DFT results

single W adatom on the Al(111) surface whose outermost layer is one-quarter Ti | RPBE (remark: not checked against measurements; the added element's arrangement is assumed) | hopping diffusion barrier in the easiest direction: 0.989 eV | barrier for exchange with a surface atom: 1.101 eV
single In atom adsorbed at the B step edge (triangular microfacet) of Pd(111) | transition-state theory on r2SCAN+rVV10 with PBEsol's prefactor (remark: this method missed its lab check on barriers; the slab's magnetism may be an artefact) | rate per path of hopping on the terrace (25 °C): 2.4e+10 s⁻¹ | rate per path of hopping on the terrace (100 °C): 5.3e+10 s⁻¹